crystal, method, remark, result
dissociation of adsorbed cyclo[C(CH(CH₃)₂)CH₂CH₂CH(CH₃)CH₂CH₂] into cyclo[C(CH(CH₃)₂)CH₂CH₂CH(CH₃)CH₂CH]* and H* on Ru(101̄1), rev-vdW-DF2, -, C-H distance in the transition state (breaking bond) 1.48 Å; magnitude of the transition state's imaginary frequency (rigid slab) 409 cm-1; net Bader charge on the adsorbate in the transition state -0.10 e; zero-point correction to the forward barrier -0.09 eV
conversion of adsorbed CH₂C(O)CHCHCHC and adsorbed oxygen into adsorbed CH₂C(O)CCHCHC and adsorbed OH on Rh(211), rev-vdW-DF2, -, C-H distance in the transition state (breaking bond) 1.58 Å; H-O distance in the transition state (forming bond) 1.09 Å; magnitude of the transition state's imaginary frequency (rigid slab) 435 cm-1; net Bader charge on the adsorbate in the transition state -1.49 e; zero-point correction to the forward barrier -0.15 eV
the reaction CH3C* + O* → CH2C* + OH* on Ir(211), rev-vdW-DF2, -, C-H distance in the transition state (breaking bond) 1.40 Å; H-O distance in the transition state (forming bond) 1.19 Å; magnitude of the transition state's imaginary frequency (rigid slab) 1364 cm-1; net Bader charge on the adsorbate in the transition state -0.82 e; zero-point correction to the forward barrier -0.14 eV
reaction Mo(CH2CHCH2)Cp(CO)2* → Mo(cyclo[CCHCHCHCH])(CH2CHCH2)(CO)2* + H* on Mo(321), rev-vdW-DF2, "a lower path, on which other bonds change too, may exist; the barrier may be far too high, as the path may not begin at the reactant's lowest pose", C-H distance in the transition state (breaking bond) 1.53 Å; magnitude of the transition state's imaginary frequency (rigid slab) 1013 cm-1; net Bader charge on the adsorbate in the transition state -2.81 e; zero-point correction to the forward barrier -0.03 eV